Calculations on Ir substituting for Pt in RhPtSi (space group F-43m) (1 in 8) with HISS yield an electronic DOS in a window of about ±0.4 eV centered on the Fermi energy of 0.261 states/eV per atom.

Calculations on a neutral In vacancy (13-fold site) in Y5Ir2In4 (space group Pbam) (44-atom cell) with r2SCAN yield an electronic DOS in a window of about ±0.4 eV centered on the Fermi energy of 0.545 states/eV per atom.

With r2SCAN+SOC, we obtain for Hf substituting for Sc in Sc2Pd4ZnIn (space group R-3m) (1 in 8) an electronic DOS in a window of about ±0.4 eV centered on the Fermi energy of 0.504 states/eV per atom.

With r2SCAN, we obtain for a neutral chromium vacancy in Ta₂CrFe₃ (space group R-3m, no. 166) (supercell of 24 atoms) an electronic DOS in a window of about ±0.4 eV centered on the Fermi energy of 0.855 states/eV per atom, a spin polarization around the Fermi energy of 17.45 %, a total magnetic moment per cell of 25.22 μB and a largest atomic spin magnetic moment of 2.370 μB.

With PBEsol+U, we obtain for a gallium-on-tin substitution in MnSn₂SbO₈ (space group Cmmm, no. 65) (on 1 of 4 sublattice sites) an electronic DOS in a window of about ±0.4 eV centered on the Fermi energy of 0.037 states/eV per atom, a spin polarization around the Fermi energy of 97.46 %, a total magnetic moment per cell of 7 μB and a largest atomic spin magnetic moment of 3.831 μB.

Calculations on HfPdSn (space group P6₃mc, no. 186) with HSE06 yield an electronic DOS in a window of about ±0.4 eV centered on the Fermi energy of 0.185 states/eV per atom.

Calculations on gold difluoride (AuF₂) (space group Cmce, no. 64) with r2SCAN+D3(BJ) yield an electronic DOS in a window of about ±0.4 eV centered on the Fermi energy of 0.380 states/eV per atom.

Calculations on a lutetium-on-platinum substitution (next to 10 Pt and 2 Ti) in TiPt₈ (space group I4/mmm, no. 139) (on 1 of 24 sublattice sites) with MS-PBEl yield an electronic DOS in a window of about ±0.4 eV centered on the Fermi energy of 0.705 states/eV per atom.

With N12, we obtain for Rh substituting for Cu in Pt7Cu (space group Fm-3m) (1 in 4) (remark: doubtful) an electronic DOS in a window of about ±0.4 eV centered on the Fermi energy of 1.326 states/eV per atom.

Calculations on a tantalum-on-hafnium substitution in HfPd₂Ag (space group P4/mmm, no. 123) (on 1 of 8 sublattice sites) with HSE06 yield an electronic DOS in a window of about ±0.4 eV centered on the Fermi energy of 0.304 states/eV per atom.

With HSE06, we obtain for a nickel-on-gold substitution in Nb₂Ru₂Au (space group P4/mbm, no. 127) (on 1 of 6 sublattice sites) an electronic DOS in a window of about ±0.4 eV centered on the Fermi energy of 0.434 states/eV per atom.

Calculations on Hf₄ZrC₄N (space group R3m, no. 160) with r2SCAN+SOC yield an electronic DOS in a window of about ±0.4 eV centered on the Fermi energy of 0.140 states/eV per atom.